DFT results

NiSi (Pnma), random distribution of In on the Si sublattice, c = 3.1/100 per lattice site, or 6% relative to Si sites only; LDA on PBEsol geometries; electronic density of states at the Fermi energy, N(EF) 0.27 states/(eV atom)
gaseous Hf(GeH3)(NMe2)3, name: tris(dimethylamido)(germyl)hafnium; ωB97M-V//ωB97X-D3(BJ) (remark: not checked against measurements; the ion is at best metastable); vertical photodetachment energy of the anion 0.52 eV